Simulation summary

Formula, Case, Theory, Remark, Result
Ni at the coincidence interface of Ir(111) with Ta-terminated WC-type TaN(0001), "one solute atom per 1.02 nm², matched at 16:13 surface cells, rotated by 13.9°, TaN strained by 2.7% and 2.7%", RPBE, "the same calculation in r2SCAN missed its lab check; an idealized interface, with no sites tried inside the TaN; the conductor would break within itself first", "ΔW_sep per solute atom (Rice-Wang), solute on the TaN fracture surface, negative for embrittlement -0.40 eV"
interstitial F at the coincidence interface of NiAl(110) with N-terminated wurtzite AlN(000-1), "one solute atom per 0.93 nm², matched at 8:11 surface cells, rotated by 12.4°, AlN strained by 3.7% and -2.7%", GGA-PBEsol, "the same calculation in r2SCAN missed its lab check; an idealized interface, with no sites tried inside the AlN; a lower, rearranged form on a fracture surface isn't counted; the conductor would break within itself first; includes a transfer of charge that parted faces wouldn't have", "ΔW_sep per solute atom (Rice-Wang), solute on the AlN fracture surface, negative for embrittlement 1.21 eV"
Se-doped Cu(111)/bcc Ta(110) coincidence interface, "one solute atom per 0.78 nm², matched at 14:10 surface cells, rotated by 10.2°, Ta strained by 3.1% and -2.7%", r²SCAN, "this method missed its lab check; an idealized interface, with no sites tried inside the Ta; the conductor would break within itself first", "change in ideal work of separation per segregant atom, Rice-Wang thermodynamic model, segregant on the Cu fracture surface (negative if embrittling) -1.48 eV; change in work of separation per unit area (solute on the Cu fracture surface) -0.31 J m⁻²"
gold at the Σ17 (530)[001] symmetric tilt boundary of bcc Mo, one solute atom per 0.87 nm², GGA-PBEsol, only its sign in r2SCAN was checked against measurements, "change in Griffith work of interfacial separation per solute atom (Rice-Wang, negative if embrittling), solute at the energetically preferred site on either fracture surface -1.37 eV"